Computed values

At the MACE-MPA-0 (machine-learned potential) level, orthorhombic Al2Pt2Co (Imm2) shows a GH of 70.06 GPa and a VRH Young's modulus of 185.9 GPa. According to vdW-DF-cx, tetragonal SnPbLi2 (P4/mmm) has a GH of 14.49 GPa, a VRH Young's modulus of 38.09 GPa, a C11 of 57.04 GPa, a C12 of 17.72 GPa, a C13 of 27.77 GPa and a C33 of 47.97 GPa. At the MACE-MPA-0+D3(BJ) (machine-learned potential) level, Rb3AuO2 (R-3c) shows a GH of 9.60 GPa, a VRH Young's modulus of 25.90 GPa, a C11 of 35.54 GPa, a C12 of 20.61 GPa, a C13 of 21.71 GPa and a C33 of 71.07 GPa. According to DFT-PBE, tetragonal ordered Ga0.5Al0.5Sb (P-4m2) has a GH of 29.11 GPa, a VRH Young's modulus of 72.51 GPa, a C11 of 91.23 GPa, a C12 of 17.47 GPa and a C13 of 33.64 GPa. According to DFT (LDA), trigonal BaBrI (P3m1) has a GH of 5.72 GPa, a VRH Young's modulus of 15.41 GPa, a C11 of 36.42 GPa, a C12 of 15.60 GPa and a C13 of 14.56 GPa. According to MACE-MPA-0 (machine-learned potential), A-lanthanum sesquioxide has a GH of 33.44 GPa, a VRH Young's modulus of 90.81 GPa, a C11 of 182.7 GPa, a C12 of 110.9 GPa, a C13 of 71.61 GPa and a C33 of 122.9 GPa. At the DFT-PBEsol level, tetragonal HgBaAsF (P4/nmm) shows a GH of 18.22 GPa, a VRH Young's modulus of 48.78 GPa, a C11 of 101.3 GPa, a C12 of 31.75 GPa, a C13 of 36.51 GPa and a C33 of 56.56 GPa. At the GFN1-xTB (tight binding) level, zincblende Sn0.5Ge0.5 shows a GH of 22.67 GPa, a VRH Young's modulus of 60.93 GPa, a relative energy E_rel (reference: P3m1 structure) of -53.09 meV atom⁻¹, a νH of 0.344, a calculated Vickers hardness (empirical relation) of 3.423 GPa and a vL (polycrystal) of 4.117 km/s.